First-principles data

## diamond (carbon), interstitial chlorine (Cl_{i}), q = -1
HSE results
remark: from a small supercell, whose images affect the defect strongly
nearest-neighbor Cl–C distance: 1.45 Å
k_stretch(Cl–C) for the nearest C: 64.4 eV/Å²
2nd to 3rd shortest Cl–C interatomic distance: 1.66 Å
bond-stretching force constant between chlorine and each of its 2nd to 3rd closest carbon atoms: 13.7 eV/Å²